When Pt (platinum) [Fm-3m] (in shear on (111) along [11-2], other stresses relaxed) is calculated with r2SCAN meta-GGA (remark: a lower, probably false magnetic state was set aside), the small-strain shear modulus is 45 GPa.

We ran r2SCAN meta-GGA on TaN (tantalum nitride) [Fm-3m] (in shear on (111) along [11-2], other stresses relaxed) (remark: in r2SCAN the structure is unstable, or nearly so, even before it's strained) and found that its small-strain shear modulus is 105 GPa.

We ran r2SCAN meta-GGA on W (tungsten) [Im-3m] (in shear on (123) along [-1-11], other stresses relaxed) and found that its small-strain shear modulus is 173 GPa.

We ran r2SCAN meta-GGA on Al (aluminum) [Fm-3m] (in shear on (111) along [-1-12], other stresses relaxed) and found that its small-strain shear modulus is 41 GPa.